When a HfPdCu(110) slab (I4mm, No. 107) (14.3 Å thick) is calculated with HISS (remark: doubtful: it includes the strain energy of another functional's geometry), the surface energy γ is 1.8 J m⁻².

When a TiMn2Pt3(010) slab (Cmmm, No. 65) (17.7 Å thick) is calculated with DFT-PBEsol (remark: not the ground state), the N(E) within ~0.2 eV of E_F is 0.698 states/eV per atom, the spin polarisation near the Fermi level is -29.42 % and the largest local magnetic moment (spin contribution) is 4.156 Bohr magnetons.

We ran DFT-HSE06 on RbLiZnS2 (F222, No. 22) and found that its V/N is 22 A^3/atom.

We ran DFT (LDA) on a KZrF5(001) slab (Immm, No. 71) (9.1 Å thick) and found that its electron affinity (EA) is 3.5 eV.

We ran DFT-HSE06 on a Ga2Al3As4Sb(010) slab (Imm2, No. 44) (8.2 Å thick) and found that its theoretical smallest valence-to-conduction band gap at the same k-point is 1.645 eV.

When LaPd8In2 (P-1, No. 2) is calculated with DFT-r2SCAN, the unit-cell parameter a is 4.178 Å, the cell length b is 6.544 Å, the c is 7.562 Å, the mass per unit volume is 10.70 g/cm³, the avg. NN distance r_NN is 2.756 Å and the closest atom–atom distance is 2.703 Å.

When the neutral point defect V_Pd (next to 4 Au, 4 Pd and 4 Sn) in Pd2AuSn (P4/mmm, No. 123) (32-atom cell, chemical potentials of the pure elements) is calculated with optPBE-vdW (remark: doubtful: it includes the strain energy of another functional's geometry), the formation energy E_f is 0.6 eV.

We ran r2SCAN+D3(BJ) on a two-dimensional crystal of tin(IV) oxide (P-3m1, No. 164) (3L) and found that its avg. NN distance r_NN is 2.094 Å, its separation of the outermost nuclei along the surface normal is 11.13 Å and its mean interlayer distance is 4.572 Å.